Calculations on ordered RbLaS₀.₅Se₁.₅ (P3m1) (lattice parameters set to Cs₂La₂SSe₃ values) with DFT-r2SCAN yield an average nearest-neighbour interatomic distance of 3.168 Å and a mean bond length between the Rb site and its 6 nearest neighbours of 3.598 Å. Calculations on Mg₂CuInSe₄ (I4̄2m) (lattice parameters set to Mg₂CuGaSe₄ values) with DFT-r2SCAN yield an average nearest-neighbour interatomic distance of 2.446 Å and a mean bond length between the In site and its 4 nearest neighbours of 2.574 Å. With DFT-r2SCAN, we obtain for sodium metaaluminate (I4̄2d) (lattice parameters set to NaGaO₂ values) an average nearest-neighbour interatomic distance of 1.943 Å and a mean bond length between the Al site and its 4 nearest neighbours of 1.778 Å. Calculations on ordered Hg₀.₂₅Cd₀.₇₅S₀.₇₅Te₀.₂₅ (R3m) (lattice parameters set to HgZn₃S₃Te values) with DFT-r2SCAN yield an average nearest-neighbour interatomic distance of 2.435 Å and a mean bond length between the Cd site and its 4 nearest neighbours of 2.434 Å. With DFT-r2SCAN, we obtain for strontium titanium oxide (P2₁/m) (+3% [001] uniaxial strain, lateral dimensions fixed) an average nearest-neighbour interatomic distance of 1.966 Å, a minimum first-shell coordination distance d_min of Ti of 1.752 Å and a distance from Ti to its farthest first-shell neighbor of 2.021 Å. With DFT-PBEsol, we obtain for NaAgSe (Cmme) (lattice parameters set to NaAgS values) an average nearest-neighbour interatomic distance of 2.515 Å and a mean bond length between the Se site and its 2 nearest neighbours of 2.409 Å. Calculations on Mg₂ZrN₂ (P3̄m1) (-3% [0001] uniaxial strain, lateral dimensions fixed) with DFT-r2SCAN yield an average nearest-neighbour interatomic distance of 2.224 Å, a minimum first-shell coordination distance d_min of Mg of 2.223 Å and a distance from Mg to its farthest first-shell neighbor of 2.223 Å. With DFT-r2SCAN, we obtain for CoPdGe4 (R-3m) (-3% biaxial strain in the (0001) plane, other dimensions held) an average nearest-neighbour interatomic distance of 2.399 Å, a minimum first-shell coordination distance d_min of Co of 2.358 Å and a distance from Co to its farthest first-shell neighbor of 2.404 Å. Calculations on rutile stannic oxide (+1.6% [110] uniaxial strain, lateral dimensions fixed) with DFT-HSE06 yield an average nearest-neighbour interatomic distance of 2.063 Å, a minimum first-shell coordination distance d_min of O of 2.057 Å and a distance from O to its farthest first-shell neighbor of 2.093 Å. With DFT-r2SCAN, we obtain for ScIn₃O₆ (R3) (lattice parameters set to YIn₃O₆ values) an average nearest-neighbour interatomic distance of 2.147 Å and a mean bond length between the Sc site and its 6 nearest neighbours of 2.174 Å. Calculations on Gd₃GaO (P4̄m2) (lattice parameters set to Gd₃AlO values) with DFT-PBEsol yield an average nearest-neighbour interatomic distance of 2.558 Å and a mean bond length between the Ga site and its 12 nearest neighbours of 3.342 Å. Calculations on ordered SnS₀.₂₅Te₀.₇₅ (R3̄m) (+2% [112̄0] uniaxial strain, lateral dimensions fixed) with DFT-r2SCAN yield an average nearest-neighbour interatomic distance of 3.079 Å, a minimum first-shell coordination distance d_min of S of 2.933 Å and a distance from S to its farthest first-shell neighbor of 3.005 Å. Calculations on Ag2InSnSb2 (R3m) (-2.25% uniaxial strain along [0001], other dimensions held) with DFT-r2SCAN yield an average nearest-neighbour interatomic distance of 2.814 Å, a minimum first-shell coordination distance d_min of Ag of 2.799 Å and a distance from Ag to its farthest first-shell neighbor of 2.984 Å. With DFT-r2SCAN, we obtain for In2Al2P3Sb (Cm) (on the lattice of In2Al2As3Sb) an average nearest-neighbour interatomic distance of 2.513 Å and a mean bond length between the P site and its 4 nearest neighbours of 2.556 Å. Calculations on PbCd₃S₄ (Cm) (biaxially strained by +3% in the (100) plane, cell otherwise fixed) with DFT-HSE06 yield an average nearest-neighbour interatomic distance of 2.598 Å, a minimum first-shell coordination distance d_min of Cd of 2.550 Å and a distance from Cd to its farthest first-shell neighbor of 2.713 Å. Calculations on BaCa3Ge8 (R32) (on the lattice of BaCa3Si8) with DFT-r2SCAN yield an average nearest-neighbour interatomic distance of 2.626 Å and a mean bond length between the Ge site and its 3 nearest neighbours of 2.415 Å.